According to PBE0-D3(BJ)//ωB97X-D3(BJ), the gas-phase ion-pair process e⁻ + HfCl(OH)₃ → HfCl(OH)₂⁺ + OH⁻ + e⁻ (remark: not checked against measurements) has a 0 K thermochemical limit for the reaction of 10.83 eV. According to CCSD(T)//ωB97X-D3(BJ), electron-impact cracking of BrCN gas to CBr⁺ + N + 2e⁻ (parent molecule: cyanogen bromide) has a 0 K thermochemical limit for the reaction of 16.57 eV. At the CCSD(T)//ωB97X-D3(BJ) level, gas-phase dissociative attachment (e + SiH(CF₃) → CF₃ + SiH⁻) (remark: not checked against measurements) shows a 0 K thermochemical limit for the reaction of 1.80 eV. At the r²SCAN-D4//ωB97X-D3(BJ) level, the gas-phase dissociative ionization e⁻ + SiH3(iBu) → SiH2(iBu)⁺ + H + 2 e⁻ (remark: not checked against measurements) shows a 0 K thermochemical limit for the reaction of 10.54 eV. According to B2GP-PLYP-D3(BJ)//ωB97X-D3(BJ), the gas-phase dissociative electron attachment e⁻ + Sb(SiH3) → Sb⁻ + SiH3 (remark: not checked against measurements) has a 0 K thermochemical limit for the reaction of 1.22 eV. According to B2GP-PLYP-D3(BJ)//ωB97X-D3(BJ), the gas-phase dissociative ionization e⁻ + TeO2Br2 → TeO2Br + Br⁺ + 2 e⁻ (remark: not checked against measurements) has a 0 K thermochemical limit for the reaction of 13.42 eV. At the PBE0-D3(BJ)//ωB97X-D3(BJ) level, gas-phase negative ion formation via e⁻ + AlH(AsH₃) → Al(AsH₃) + H⁻ (remark: not checked against measurements; the neutral has a lower form) shows a 0 K thermochemical limit for the reaction of 2.24 eV. According to ωB97M-V//ωB97X-D3(BJ), the gas-phase ion-pair formation e⁻ + AgMe → Ag⁺ + CH3⁻ + e⁻ (remark: not checked against measurements) has a 0 K thermochemical limit for the reaction of 9.08 eV. At the B2GP-PLYP-D3(BJ)//ωB97X-D3(BJ) level, the gas-phase dissociative electron attachment e⁻ + GaMe(NMe2)2 → Ga(NMe2)2 + CH3⁻ (remark: not checked against measurements) shows a 0 K thermochemical limit for the reaction of 3.28 eV. According to r²SCAN-D4//ωB97X-D3(BJ), the gas-phase dissociative electron attachment e⁻ + Hf(iPr)(OMe)3 → Hf(iPr)(OMe)2⁻ + OCH3 (remark: not checked against measurements) has a 0 K thermochemical limit for the reaction of 4.91 eV. According to B2GP-PLYP-D3(BJ)//ωB97X-D3(BJ), gas-phase negative ion formation via e⁻ + MoF₂(NH₂) → MoF(NH₂) + F⁻ (remark: not checked against measurements) has a 0 K thermochemical limit for the reaction of 2.14 eV. At the CCSD(T)//ωB97X-D3(BJ) level, Os⁺ production in the gas phase through e⁻ + OsI → Os⁺ + I + 2e⁻ (remark: not checked against measurements) shows a 0 K thermochemical limit for the reaction of 10.55 eV. According to B2GP-PLYP-D3(BJ)//ωB97X-D3(BJ), O atom elimination from VOBr₃ upon gas-phase electron capture to leave the VBr₃⁻ anion (remark: not checked against measurements) has a 0 K thermochemical limit for the reaction of 3.62 eV. At the ωB97M-V//ωB97X-D3(BJ) level, the gas-phase electron-impact dissociative ionization CFClBrI + e⁻ → F⁺ + CClBrI + 2e⁻ shows a 0 K thermochemical limit for the reaction of 21.87 eV. At the r²SCAN-D4//ωB97X-D3(BJ) level, the gas-phase dissociative ionization e⁻ + SnCl3(OMe) → SnCl2(OMe)⁺ + Cl + 2 e⁻ (remark: not checked against measurements) shows a 0 K thermochemical limit for the reaction of 11.89 eV. At the r²SCAN-D4//ωB97X-D3(BJ) level, the gas-phase ion-pair formation e⁻ + TaEt → Ta⁺ + C2H5⁻ + e⁻ (remark: not checked against measurements; an atom's spin-orbit lowering may be too small) shows a 0 K thermochemical limit for the reaction of 10.00 eV.